HSE06 ΔSCF run on SiO2 on 4H-SiC(11-20), O atom (bonded to 3 Si at 1.82 to 1.84 Å; 0.3 Å from the defect's centre; 2.5 Å into the 4H-SiC from the interface) at a C vacancy (charge +1; spin moment 1 μB; 2.2 Å into the 4H-SiC from the interface) in a stack (remark: atoms' shifts narrowly missed their lab check; one small model of the interface; the mean of any spin-split line; atoms move off their sites) finished: O 1s BE shift vs. the same atom without the defect = 1.96 eV
r2SCAN ΔSCF run on amorphous In-Ga oxide (In:Ga = 1:1), O atom (of a hydroxyl; neighbours In at 2.16 Å (which has 6 O), In at 2.19 Å (6 O), In at 2.40 Å (4 O); H at 0.970 Å; 0.97 Å from the defect) at interstitial H (charge -1; as a hydroxyl; nearest metals In at 2.5 Å, In at 2.5 Å, In at 2.6 Å, In at 2.8 Å and Ga at 3.0 Å) (remark: a learned potential made the glass; metals trap two of the electrons, and in HSE06 such forms are almost never as stable as charge +1; includes a lasting rearrangement of the glass; without the cell's charged background, about 0.2 eV higher per unit of positive charge) finished: O 1s core-level shift (CLS) from the mean O binding energy in the pristine film = 1.71 eV
PBEsol ΔSCF on r2SCAN+rVV10 geometries run on fluorinated (001) surface of monoclinic HfO2 with a bridging F coverage of 7.6 nm⁻², O atom (in C6H15O3Si; bonded to C and Si, and to Hf of the surface) of reacted Si(OEt)4 (split into C6H15O3Si (on Hf and O) and C2H5O (on Hf)), θ = 0.95 nm⁻² (remark: not checked against measurements; one of several forms of this termination; the surface is metastable, as it has a lower form; other products may be lower) finished: ΔBE(O 1s) vs. O bonded to C and Si in TEOS(g) = 0.98 eV
r2SCAN ΔSCF on r2SCAN+rVV10 geometries run on hydroxylated α-Al2O3(0001), with 15.3 bridging OH per nm², surface O atom (bonded to 2 Al, and to Ir of the adsorbate; accepting an H bond from O; 0.1 Å below the adsorbate-free surface's top heavy atom) beside the adsorbed product of the step O-H* + Ir(acac)3 → O-Ir(acac)2* + Hacac, coverage 0.73 per nm² (remark: its lab check passed, but had no case like this; the product may have lower forms) finished: O 1s binding energy shift relative to the substrate peak = -0.60 eV, initial-state component of the O 1s binding energy shift with respect to the substrate line = -0.24 eV
r2SCAN ΔSCF run on amorphous InGaZnO4 with a low mass density of 5.53 g cm⁻³, O atom (of a hydroxyl; neighbours Ga at 1.95 Å (which has 4 O), Zn at 1.98 Å (4 O); H at 1.002 Å; 1.0 Å from the defect) at interstitial H (charge +1; as a hydroxyl; nearest metals Ga at 2.3 Å, Zn at 2.3 Å, Zn at 2.7 Å, Ga at 2.8 Å and In at 3.0 Å) (remark: a learned potential made the glass; without the cell's charged background, about 0.2 eV higher per unit of positive charge) finished: O 1s core-level shift (CLS) from the mean O binding energy in the pristine film = 1.26 eV
HSE06 ΔSCF on r2SCAN+rVV10 geometries run on (-111)-oriented monoclinic ZrO2 after surface hydroxylation (4.5 × 10¹⁴ OH/cm² in bridging sites), O atom (bonded to H and S; donating an H bond to O) of intact adsorbed MeSO3H, θ = 0.75 nm⁻² (remark: not checked against measurements; at best metastable, as a reacted form is lower; a bond of the surface opens) finished: core-level O 1s binding-energy shift (relative to O bonded to H and S in gaseous MeSO3H) = -2.44 eV
r2SCAN ΔSCF run on amorphous Ga-Zn oxide (Ga:Zn = 5:1), O atom (neighbours Ga at 1.82 Å (which has 4 O), Ga at 1.90 Å (3 O), Zn at 1.98 Å (4 O); 2.97 Å from the defect) at an O vacancy with one H 2.1 Å away (charge -1; as H on metal; the missing O was bonded to 3 Ga; the metals nearest to the vacant site are Ga at 1.5 Å, Ga at 1.6 Å, Ga at 2.1 Å, Ga at 3.2 Å and Zn at 3.3 Å) (remark: not checked against measurements; a learned potential made the glass; metals trap two of the electrons; without the cell's charged background, about 0.2 eV higher per unit of positive charge) finished: O 1s core-level shift (CLS) from the mean O binding energy in the pristine film = -0.42 eV
r2SCAN ΔSCF on r2SCAN+rVV10 geometries run on hydroxylated (0001) surface of hexagonal La2O3 with 10.0 OH groups per nm², surface O atom (bonded to 2 La, and to Ta of the adsorbate; 0.2 Å above the adsorbate-free surface's top heavy atom) beside the adsorbed product of the step O-H* + TaCl5 → O-TaCl4* + HCl, θ = 0.83 nm⁻² (remark: its lab check passed, but had no case like this; one of several forms of this termination; the surface is metastable, as it has a lower form; the substrate's O line converged slowly; the product may have lower forms; a little less sure, as it converged slowly) finished: O 1s binding energy shift relative to the substrate peak = 3.64 eV, final-state contribution to the O 1s core-level shift relative to the substrate peak = 0.43 eV
LAK ΔSCF on r2SCAN geometries run on amorphous oxide of In and Ga in the atomic ratio 1:5, O atom (neighbours Ga at 1.85 Å (which has 3 O), Ga at 1.86 Å (4 O), Ga at 1.97 Å (5 O); 2.76 Å from the defect) at interstitial H (charge -1; as H on metal; nearest metals Ga at 1.6 Å, In at 2.3 Å, Ga at 3.0 Å, In at 3.1 Å and Ga at 3.2 Å) (remark: not checked against measurements; a learned potential made the glass; usually not the lowest form at this charge; without the cell's charged background, about 0.2 eV higher per unit of positive charge) finished: O 1s core-level shift (CLS) from the mean O binding energy in the pristine film = 0.19 eV
PBEsol ΔSCF on HSE06 geometries run on a-Al2O3/a-InGaZn4O7 stack, added O atom (bonded to 2 Al at 1.75 to 1.83 Å and 1 In at 2.29 Å; 1.4 Å into the amorphous Al2O3 from the interface) at interstitial O (charge 0; 1.4 Å into the amorphous Al2O3 from the interface) in a stack (remark: atoms' shifts narrowly missed their lab check; one small model of the interface; includes a wider rearrangement of the stack; atoms move off their sites) finished: O 1s chemical shift from the average binding energy in the bulk-like region of the amorphous Al2O3 in the absence of the defect = -0.24 eV, initial-state (IS) core-level shift ΔE_IS of O 1s, with the mean binding energy inside the defect-free amorphous Al2O3 taken as zero = 0.20 eV, ΔBE(O 1s), final-state component, w.r.t. avg. BE inside defect-free a-Al2O3 = -0.44 eV
PBEsol ΔSCF on HSE06 geometries run on HfO2/SiO2/Si(001) stack (model 2), O atom (bonded to 2 Si at 1.63 to 1.64 Å with an angle of 149°; 2.0 Å from the defect's centre; at the Si/SiO2 interface at the channel's upper face) at a Si dangling bond (backed by two Si and one O) with added F (charge 0; 0.1 Å into the amorphous SiO2 from the Si/SiO2 interface at the channel's upper face) in a stack (remark: atoms' shifts narrowly missed their lab check; one small model of the interface) finished: O 1s BE shift vs. the same atom without the defect = 0.14 eV, initial-state part of the defect-induced O 1s BE shift (same atom, with vs. without the defect) = 0.11 eV, final-state relaxation contribution to the O 1s BE shift vs. the same atom with no defect = 0.03 eV